We ran PBE+D3(BJ) on YLaGeI2 [R3m, no. 160] ((0001) plane strained biaxially by +1%) and found that its elastic strain energy is 1.475 meV atom⁻¹ and its mean in-plane stress σ∥ (positive = tensile) is 0.714 GPa.
We ran GFN1-xTB (tight binding) on hexagonal-diamond Ge [P63/mmc] (-1.2% biaxial strain in the (0001) plane) and found that its elastic strain energy is 3.430 meV atom⁻¹ and its mean in-plane stress σ∥ (positive = tensile) is -1.859 GPa.
We ran PBE+D3(BJ) on ZnMg3O4 [P-43m, no. 215] ((001) plane strained biaxially by -1.5%) and found that its elastic strain energy is 2.192 meV atom⁻¹ and its mean in-plane stress σ∥ (positive = tensile) is -1.550 GPa.
We ran GGA-PBE on Ti3CaBa2O9 [P4/mmm, no. 123] ((001) plane strained biaxially by +1.5%) and found that its elastic strain energy is 5.448 meV atom⁻¹ and its mean in-plane stress σ∥ (positive = tensile) is 4.608 GPa.
We ran PBE+D4 on GaTlSeTe [R3m, no. 160] ([1-100], [0001] shear strain component = +2.4%) (remark: doubtful: the cell may not be fully relaxed) and found that its elastic strain energy is 0.510 meV atom⁻¹ and its shear stress σs is 0.362 GPa.
When Co9WTa2 [R3m, no. 160] (-0.75% [11-20] uniaxial strain) is calculated with PET-OMat-S (machine-learned potential), the elastic strain energy is 0.739 meV atom⁻¹ and the σ_uniaxial (tensile > 0) is -2.632 GPa.
We ran CHGNet 0.3.0+D3(BJ) (machine-learned potential) on CdI2-type MgI2 ((0001) plane strained biaxially by -2%) and found that its elastic strain energy is 2.972 meV atom⁻¹ and its mean in-plane stress σ∥ (positive = tensile) is -0.784 GPa.
When CuNd2O4 [I4/mmm, no. 139] (-0.75% [001] uniaxial strain) is calculated with MACE-MPA-0 (machine-learned potential), the elastic strain energy is 0.472 meV atom⁻¹ and the σ_uniaxial (tensile > 0) is -1.442 GPa.
We ran r²SCAN on Ba2SrTi3O9 [Pmm2] (+1% uniaxial strain along [100]) and found that its elastic strain energy is 0.864 meV atom⁻¹ and its σ_uniaxial (tensile > 0) is 2.357 GPa.
We ran GGA-PBEsol on Al4RuOs [C2/m, no. 12] ([010], [100] shear strain component = +1.2%) and found that its elastic strain energy is 1.122 meV atom⁻¹ and its shear stress σs is 2.171 GPa.
We ran GGA-PBE on hcp Au ((11-20) plane strained biaxially by +1.6%) (remark: doubtful) and found that its elastic strain energy is -1.135 meV atom⁻¹.
We ran PET-OMat-S (machine-learned potential) on Ge5SiN8 [I-4, no. 82] ((001) plane strained biaxially by -0.5%) and found that its elastic strain energy is 0.482 meV atom⁻¹ and its mean in-plane stress σ∥ (positive = tensile) is -1.353 GPa.
We ran MACE-MPA-0 (machine-learned potential) on Hf3PbSr2O9 [P4/mmm, no. 123] ([100], [001] shear strain component = +1.2%) and found that its elastic strain energy is 0.496 meV atom⁻¹ and its shear stress σs is 0.933 GPa.
When Zr3Hf2O10 [I4/mmm, no. 139] ((001) plane strained biaxially by +2%) is calculated with PET-OMAD-S (machine-learned potential), the elastic strain energy is 15.68 meV atom⁻¹ and the mean in-plane stress σ∥ (positive = tensile) is 11.22 GPa.
We ran MACE-MPA-0 (machine-learned potential) on Pt4MoTaSi6 [Pm, no. 6] (+1.6% [001] uniaxial strain) and found that its elastic strain energy is 2.683 meV atom⁻¹ and its σ_uniaxial (tensile > 0) is 3.582 GPa.
When NbTa2N3 [Imm2, no. 44] (+2.4% (001) biaxial strain, out-of-plane dimension fixed) is calculated with MACE-MPA-0 (machine-learned potential), the elastic strain energy is 25.67 meV atom⁻¹ and the mean in-plane stress σ∥ (positive = tensile) is 13.73 GPa.
When Hf3Si3N8 [R3, no. 146] (+1% [1-100] uniaxial strain) is calculated with CHGNet 0.3.0 (machine-learned potential), the elastic strain energy is 0.712 meV atom⁻¹ and the σ_uniaxial (tensile > 0) is 1.608 GPa.
We ran SevenNet-l3i5 (machine-learned potential) on YGdTe2 [P-6m2, no. 187] ((11-20) plane strained biaxially by -1.2%) and found that its elastic strain energy is 2.420 meV atom⁻¹ and its mean in-plane stress σ∥ (positive = tensile) is -1.047 GPa.
When Zn2Mg3O5 [R-3m, no. 166] (-3% [1-100] uniaxial strain) is calculated with rigid-ion Morse (force field), the elastic strain energy is 7.351 meV atom⁻¹ and the σ_uniaxial (tensile > 0) is -8.431 GPa.
We ran GGA-PBEsol on wurtzite GaP ((10-10) plane strained biaxially by -2%) and found that its elastic strain energy is 9.992 meV atom⁻¹ and its mean in-plane stress σ∥ (positive = tensile) is -3.943 GPa.
When CdMgSSe [R3m, no. 160] (+2.4% [0001] uniaxial strain) is calculated with vdW-DF, the elastic strain energy is 3.034 meV atom⁻¹ and the σ_uniaxial (tensile > 0) is 1.469 GPa.
When Cd2ZnTe3 [P3m1] (-2.4% biaxial strain in the (0001) plane) is calculated with GGA-PBEsol, the elastic strain energy is 9.539 meV atom⁻¹ and the mean in-plane stress σ∥ (positive = tensile) is -1.933 GPa.
We ran LDA on MoWN2 [P3m1, no. 156] ((10-10) plane strained biaxially by +1.5%) and found that its elastic strain energy is 8.043 meV atom⁻¹ and its mean in-plane stress σ∥ (positive = tensile) is 7.677 GPa.
We ran SevenNet-0 (machine-learned potential) on TiO2 [P6_222, no. 180] ((11-20) plane strained biaxially by -1.5%) and found that its elastic strain energy is 1.981 meV atom⁻¹ and its mean in-plane stress σ∥ (positive = tensile) is -1.061 GPa.
We ran r²SCAN on Zr7P4O8 [P-1] (+0.5% uniaxial strain along [010]) and found that its elastic strain energy is 0.112 meV atom⁻¹ and its σ_uniaxial (tensile > 0) is 0.509 GPa.
When a 2D slab of BN (in-plane εxx = εyy = +1%) is calculated with GGA-PBE, the elastic strain energy is 5.273 meV atom⁻¹ and the mean in-plane stress (σxx + σyy)/2 (negative in compression) is 3.389 N/m.
We ran SevenNet-l3i5 (machine-learned potential) on BiGaNi2 [Pmn2_1, no. 31] (-1.5% [001] uniaxial strain) and found that its elastic strain energy is 0.728 meV atom⁻¹ and its σ_uniaxial (tensile > 0) is -0.992 GPa.
We ran GGA-PBEsol on CuInPI [I212121] (+3% biaxial strain in the (100) plane) and found that its elastic strain energy is 6.513 meV atom⁻¹ and its mean in-plane stress σ∥ (positive = tensile) is 1.315 GPa.
When MoWS4 [P-6m2, no. 187] ((0001) plane strained biaxially by -1.5%) is calculated with GFN1-xTB (tight binding) (remark: doubtful: it relaxed to a cell whose proportions differ from the given one's by over 8%), the elastic strain energy is 5.366 meV atom⁻¹ and the mean in-plane stress σ∥ (positive = tensile) is -3.394 GPa.
We ran GGA-PBEsol on a sheet of MgPbO2 (+1% biaxial strain in its plane) and found that its elastic strain energy is 2.060 meV atom⁻¹ and its mean in-plane stress (σxx + σyy)/2 (negative in compression) is 2.873 N/m.
When SnSi3Ge4 [P-43m, no. 215] ((111) plane strained biaxially by -1.5%) is calculated with CHGNet 0.3.0 (machine-learned potential), the elastic strain energy is 1.489 meV atom⁻¹ and the mean in-plane stress σ∥ (positive = tensile) is -0.765 GPa.
We ran r²SCAN on Zn4RbAs3 [P4/mmm, no. 123] (+1.5% (001) biaxial strain, out-of-plane dimension fixed) and found that its elastic strain energy is 3.446 meV atom⁻¹ and its mean in-plane stress σ∥ (positive = tensile) is 1.588 GPa.